DFT results

- Fe4HfGe2 (#136), (100) slab, 10.4 Å thick film: DFT (r2SCAN) mean nearest-neighbour distance 2.453 Å, separation of the film's two opposite outermost atomic planes 9.890 Å, minimum atomic pair distance r_min 2.355 Å
- Hf2YN3, film, in (11-20) orientation,, ~10 Å thick, indexed on the ordered crystal's axes, outermost Y replaced by Sc: DFT-PBEsol mean nearest-neighbour distance 2.184 Å, vertical height h between the lowest and highest atoms 7.928 Å, nearest-neighbour separation between a substitutional atom and the host film 2.213 Å
- double perovskite TiNiLa2O6, (010) slab, 8.3 Å thick film: hybrid DFT (HSE06) mean nearest-neighbour distance 2.009 Å, separation of the film's two opposite outermost atomic planes 7.517 Å, minimum atomic pair distance r_min 1.819 Å
- MnS2 (#166), nanosheet, 1 monolayer: rVV10 mean nearest-neighbour distance 2.352 Å, vertical height h between the lowest and highest atoms 2.675 Å, lattice constant a 3.352 Å
- AlMn4C2As (#187), (11-20) slab, 5.8 Å thick film: DFT-PBEsol mean nearest-neighbour distance 2.037 Å, separation of the film's two opposite outermost atomic planes 5.196 Å, minimum atomic pair distance r_min 1.851 Å
- Au2Ta3 (#139), (001) slab, 22.8 Å thick film: DFT (r2SCAN) mean nearest-neighbour distance 2.830 Å, separation of the film's two opposite outermost atomic planes 21.47 Å, minimum atomic pair distance r_min 2.821 Å
- Zn2AgPt2, film, in (100) orientation,, ~7 Å thick, indexed on the ordered crystal's axes, outermost Pt replaced by Pd: DFT-PBEsol mean nearest-neighbour distance 2.603 Å, vertical height h between the lowest and highest atoms 5.785 Å, nearest-neighbour separation between a substitutional atom and the host film 2.565 Å
- AlZn2PtY4 (#166), (11-20) slab, 9.9 Å thick film: DFT (r2SCAN) mean nearest-neighbour distance 2.934 Å, separation of the film's two opposite outermost atomic planes 7.993 Å, minimum atomic pair distance r_min 2.783 Å
- Sn3Se3S (#11), nanosheet, 2-layer-thick film: r2SCAN+rVV10 mean nearest-neighbour distance 2.650 Å, vertical height h between the lowest and highest atoms 16.29 Å, average spacing between adjacent layers 8.813 Å
- VNb2HfN4 (#156), (11-20) slab, 7.4 Å thick film: DFT (r2SCAN) (remark: doubtful) mean nearest-neighbour distance 2.082 Å, separation of the film's two opposite outermost atomic planes 6.152 Å, minimum atomic pair distance r_min 1.958 Å
- Cu2Ag3 (#139), (110) slab, 7.9 Å thick film: DFT (r2SCAN) mean nearest-neighbour distance 2.579 Å, separation of the film's two opposite outermost atomic planes 6.235 Å, minimum atomic pair distance r_min 2.382 Å
- CaScHf2N4 (Imma), (110) surface, 11.4 Å film: DFT (r2SCAN) mean nearest-neighbour distance 2.197 Å, separation of the film's two opposite outermost atomic planes 9.632 Å, minimum atomic pair distance r_min 2.063 Å
- RbO2F2 (C2/m), (010) surface, 8.8 Å film: DFT-PBEsol mean nearest-neighbour distance 1.807 Å, separation of the film's two opposite outermost atomic planes 5.873 Å, minimum atomic pair distance r_min 1.166 Å
- Al3Ti4 (#176), (0001) slab, 4.5 Å thick film: DFT (r2SCAN) mean nearest-neighbour distance 2.768 Å, separation of the film's two opposite outermost atomic planes 2.333 Å, minimum atomic pair distance r_min 2.720 Å
- SrMg2Ag4 (I4/mmm), (100) surface, 14.3 Å film: DFT (r2SCAN) mean nearest-neighbour distance 2.835 Å, separation of the film's two opposite outermost atomic planes 13.37 Å, minimum atomic pair distance r_min 2.736 Å
- KFrCl2 (#166), (11-20) slab, 11.7 Å thick film: hybrid DFT (HSE06) mean nearest-neighbour distance 3.206 Å, separation of the film's two opposite outermost atomic planes 9.812 Å, minimum atomic pair distance r_min 3.042 Å